Computed values

Crystal; Symmetry; Case; Functional; Remark; Directional harmonic mean hole mass ⟨1/mh*⟩⁻¹ [mₑ]
C10H4Cl2N4Se4; P2_1/c; -; vdW-DF2; doubtful; 2.217
C4H10N4O2; P-1; pressurized to 4 GPa; r2SCAN+rVV10; -; 5.436